Formula, Space group, System, Method, γ_surf [J m⁻²]
Al4N3P, P3m1, "(11-20) surface, 8.2 Å film", GGA-PBEsol, 1.02